DFT results

When the recoil ejection of SiH from the surface of 4H-SiC(0001), with one H on each top Si atom (kick along the outward normal to the group SiH as a whole, which has 3 Si-C bonds to the surface and whose Si lies 1.49 Å below the highest atom, 0.98 nm² cell at 0 K, one trajectory after a recoil of 13.21 eV) is calculated with r2SCAN molecular dynamics, the magnetic moment enclosed by the atom-centred spheres of the SiH at a simulation time of 5.9 fs is 0.00 Bohr magnetons, the magnetic moment enclosed by the atom-centred spheres of the SiH at a simulation time of 12.59 fs is 0.00 Bohr magnetons, the magnetic moment enclosed by the atom-centred spheres of the SiH at a simulation time of 21.03 fs is 0.00 Bohr magnetons, the magnetic moment enclosed by the atom-centred spheres of the SiH at a simulation time of 34.53 fs is 0.16 Bohr magnetons, the magnetic moment enclosed by the atom-centred spheres of the SiH at a simulation time of 54.03 fs is 0.24 Bohr magnetons and the magnetic moment enclosed by the atom-centred spheres of the SiH at a simulation time of 76.53 fs is 0.26 Bohr magnetons.